DFT results

| Formula | Space group | Theory | net spin moment [μB/atom] |
|---|---|---|---|
| CsTiBO4 | Imm2, no. 44 | r2SCAN meta-GGA | 0.0 |
| ordered CsBr0.5Cl2.5 | P2_1/m, no. 11 | HSE06 hybrid DFT | 0.0 |
| Ca2PdH5 | I4mm, no. 107 | r²SCAN+rVV10 | 0.0 |
| Rb3In2P3 | P-62m | r²SCAN+rVV10 | 0.0 |